Computed values

Compound & Space group & Case & Method & Result \\
\hline
ordered InTa$_{0.25}$Nb$_{0.75}$O$_{4}$ & C2, #5 & - & r2SCAN meta-GGA & mean interatomic distance between tantalum and its 5 nearest neighbouring atoms 1.988 angstrom; mean interatomic distance between niobium and its 5 nearest neighbouring atoms 1.965 angstrom \\
IrRbTe$_{2}$ & R$\bar{3}$m, #166 & (11$\bar{2}$0) surface plane, thickness t = 8.2 Å & DFT-LDA & conduction band minimum below the vacuum level 3.26 eV \\